Calculated properties

When the decomposition of surface-bound BF₃ to surface-bound BF₂ and fluorine adatom on Ir(211) is calculated with rev-vdW-DF2, the F-B distance in the transition state (breaking bond) is 2.02 Å, the magnitude of the transition state's imaginary frequency (rigid slab) is 252 cm-1, the net Bader charge on the adsorbate in the transition state is -0.39 e and the zero-point correction to the forward barrier is -0.06 eV.